Formula & Symmetry & Case & Theory & Result \\
\hline
BeS & P63mc & - & r2SCAN & largest electro-optic tensor element r_ij 0.29 pm/V; largest product of the cubed refractive index and the Pockels coefficient 3.16 pm/V \\
CaAu2Al5 & Immm, #71 & - & r2SCAN & magnitude of the Au quadrupole coupling constant 76.7 MHz; highest Au NQR frequency 41.3 MHz \\
Na3Tl2CaO6 & C2/m, #12 & - & HSE06 & calculated electronic band gap 0.40 eV \\
LiAgNpO5 & C2/c & - & r²SCAN shifted to the HSE06 gap & α at 589 nm (direct transitions only) 12 per μm \\
ScAu & P21/m & - & r2SCAN & magnitude of the Au quadrupole coupling constant 325 MHz; highest Au NQR frequency 162 MHz \\
CaTaNb2O8 & Cmmm, #65 & - & r2SCAN & highest Ta NQR frequency 155 MHz \\
CuHg2GaTe4 & I-42m, #121 & positive charge carriers (holes) & HSE06 + spin-orbit coupling & Seebeck coefficient (1e+18 cm⁻³ doping, 600 K) 414 μV K⁻¹; Seebeck coefficient (1e+19 cm⁻³ doping, 600 K) 312 μV K⁻¹; Seebeck coefficient (1e+20 cm⁻³ doping, 600 K) 156 μV K⁻¹; Seebeck coefficient (1e+21 cm⁻³ doping, 600 K) 50 μV K⁻¹ \\
Sc2NiPt2 & Immm, #71 & - & r2SCAN & principal component of the electric field gradient at the platinum site 40.7 ×10²¹ V/m²; EFG asymmetry (Pt) 0.41 \\